Simulation summary

crystal & symmetry & system & functional & vacuum work function [eV] \\
\hline
Al8 Co3 Cu2 & Cmmm & (110) slab, 13.1 Å thick film & PBEsol & 4.26 \\